{"formula": "Al5Co2Ta", "sg": "I4/mmm, no. 139", "case": "under 6 GPa", "xc": "PBEsol", "optical reflectance for 589 nm light [%]": 56.78, "index of refraction at 589 nm": 3.739, "extinction coefficient at 589 nm": 3.486, "index of refraction at 193 nm": 1.699, "extinction coefficient at 193 nm": 2.679}